First-principles data

Formula  Symmetry  Theory  Result
Pt10NiPd  P2/m  GGA-PBEsol  volume 14.8 Å³/atom
CdGe₃Se₂Te₂  R3m  GGA-PBEsol  formation energy -0.20 eV/atom